DFT results

At the HSE06 hybrid DFT level, B at the Ga position complexed with a native N interstitial in wurtzite gallium(III) nitride in P6$_{3}$mc, #186 (charge 0, spin 1/2, about Cs symmetry, nucleus: Ga with 4 N at 1.92 to 1.94 Å, 2.97 Å from the atom with the most spin) shows a ⁶⁹Ga quadrupole coupling constant of 11.9 MHz, a quadrupole asymmetry parameter of 0.11, a spin-up minus spin-down electron count in the atom's Voronoi cell of 0.001 electrons, a site-projected net spin of s character (PAW sphere) of -0.002 electrons, a site-projected net spin of p character (PAW sphere) of -0.003 electrons and a d contribution to the site's PAW-sphere spin magnetisation of 0.004 electrons.